Simulation summary

| Compound | Space group | System | Method | Remark | Result |
|---|---|---|---|---|---|
| trigonal AgScP$_2$Se$_6$ | P-31c | - | r²SCAN+rVV10 | - | bulk modulus B$_0$ 28 GPa |
| D03 LaMg$_3$(311) | - | - | DFT (r2SCAN) | - | WF 3.2 eV |
| NiAs-type magnesium polonide(20-23) | - | - | r²SCAN+rVV10 | - | surface energy σ 0.5 J/m^2 |
| LuAlO3 | Pnma | - | r²SCAN, quasi-harmonic to first order | - | direction-averaged linear expansion coefficient α$_L$(300 K) computed with the r2SCAN functional 7.1 10⁻⁶/K; mean linear CTE (300–1000 K, r2SCAN) 8.7 10⁻⁶/K; thermodynamic Gruneisen parameter γ$_{th}$ at T = 300 K from the r2SCAN meta-GGA 1.52; α$_V$ B$_T$ (300 K, r²SCAN) 4.56 MPa/K |
| rhombohedral TlYTe$_2$(0001) | R-3m | another cut of the same face | r²SCAN+rVV10 | may be polar | surface energy σ 0.7 J/m^2 |
| BaCaAlTaO6 | F-43m | - | hybrid DFT (HSE06) | - | theoretical energy band gap 5.2 eV |
| orthorhombic CuPd$_2$O$_3$ | Cccm | - | r²SCAN+U | - | ρ 7.55 g/cm³; energy relative to competing phases 0 meV per atom |
| SrCdO₂ | R3̄m | temperature: 600, bands: hse06, doping: 21 | Boltzmann transport at a constant relaxation time (r²SCAN's bands fitted to HSE06's, with spin-orbit coupling) | - | power factor S²σ at optimal hole doping at 600 K for a relaxation time of 10 fs 165.1 μW/(cm K²); doping-optimized p-type power factor along the most favorable axis at 600 K for a 10 fs scattering time 174.6 μW/(cm K²); p-type PF_best/PF_worst at 600 K and the optimal doping for the best axis 1.2 |